Mg3CdTe4 [P-43m], interstitial Pt, an ordered alloy / r²SCAN+rVV10 (remark: this charge state isn't settled) / Q_Bader(Pt), q = +2 -0.81 e
Ga7AlAs8 [F-43m], Ga-site Pt, ordered alloy, Wyckoff position 4a, coordinated by 4 As at an average distance of 2.46 Å / r2SCAN (remark: this charge state isn't settled) / Q_Bader(Pt), q = +1 -0.36 e
MgZn7Se8 [F-43m], interstitial Pt atom, ordered phase of the alloy / r2SCAN / Q_Bader(Pt), q = +1 -0.29 e / Q_Bader(Pt), q = 0 -0.44 e
MgZn3Se4 [P-43m], Pt on Mg's site, an ordered alloy / r2SCAN / Q_Bader(Pt), q = 0 0.10 e / Q_Bader(Pt), q = -1 -0.09 e / Q_Bader(Pt), q = -2 -0.34 e
ZrSiO4 [I41/amd], Pt on Si's site / r2SCAN (remark: this charge state isn't settled) / Q_Bader(Pt), q = +2 1.91 e
HfZrO4 (HZO) [P-1], interstitial Pt atom, ordered phase of the alloy / r2SCAN / Q_Bader(Pt), q = +4 1.42 e / Q_Bader(Pt), q = +2 0.74 e / Q_Bader(Pt), q = 0 -0.07 e / Q_Bader(Pt), q = -2 -0.87 e